r²SCAN run on NiPd₂Ta in No. 123 finished: average DOS within approximately ±0.2 eV of the Fermi level = 1.165 states/eV per atom, average Fermi velocity = 2.160 10⁵ m/s, DOS spin polarization near E_F = 49.35 %, highest spin magnetic moment among all atomic sites = 0.350 μB
WC run on ZnMoNbTi in No. 99, -3% strain along the [001] axis, no transverse cell relaxation finished: average DOS within approximately ±0.2 eV of the Fermi level = 0.801 states/eV per atom, average Fermi velocity = 2.955 10⁵ m/s